Calculated properties

[transition-state theory on rev-vdW-DF2//r2SCAN+rVV10 (no better than guessing on published processes)] Ru(0001) (clean) vs. a-SiO2 (4.1 OH nm⁻²), initial uptake of TaCl5 after the inhibitor aniline (100 Pa; a layer with a one-molecule gap in each cell wherever it stays), partial pressure of the precursor: 10 Pa (remark: this method missed its lab check on sticking probabilities; first steps on ideal surfaces, not a film's selectivity; one patch of a glass that a learned potential made; the slab has a lower form; this approach missed its lab check on selectivity; uptake on Ru(0001) may be too high): decadic logarithm of the uptake rate ratio r(Ru(0001))/r(SiO2) at 250 °C = 0.4, decadic logarithm of the uptake rate ratio r(Ru(0001))/r(SiO2) at 400 °C = 0.8, decadic logarithm of the uptake rate ratio r(Ru(0001))/r(SiO2) at 550 °C = 1.0